At the DFT-r2SCAN level, Ni5AlP(112) surface (space group P4/mmm, tetragonal) (non-spin-polarized) shows a surface energy of 1.74 J/m².